DFT results

At the DD-PBE0 on HSE06 geometries level, an Au–F defect pair (Au_{Si}–Fᵢ) in diamond cubic silicon (charge +1, spin 1/2, about Cs symmetry, nucleus: Si with 4 Si at 2.34 to 2.37 Å, 5.6 Å from the atom with the most spin) shows an atomic spin population (Voronoi partitioning) of 0.009 electrons.